Simulation summary

Compound; Space group; Case; Functional; Remark; Result
CsPdBr3(010) surface; C2/m, no. 12; 16.1 Å slab; PBEsol; -; electron affinity 4.71 eV
Sb4As2Te3S; Cm, no. 8; -; r2SCAN+D3(BJ); -; "density 5.969 g/cm^3; mean nearest-neighbour distance 2.643 Å; unit-cell edge length a 11.61 Å; b 4.122 Å; unit-cell edge length c 13.32 Å; conventional-cell β 113.4 degrees"
WMo3Se5Te3; Pm, no. 6; neutral W_Te (site 3 of 3), 24 atoms per supercell; rVV10; doubtful: the moment doesn't fit the electron count, so bands are partly filled on this k-mesh; "theoretical largest spacing between adjacent energy levels near the Fermi level 0.274 eV; theoretical energy gap between occupied and unoccupied states 0.000 eV"
InGa3P3As; Cm, no. 8; Sb_P (site 2 of 4), 1 of 12 replaced; r2SCAN+SOC; -; "theoretical largest spacing between adjacent energy levels near the Fermi level 1.170 eV; theoretical energy gap between occupied and unoccupied states 1.170 eV"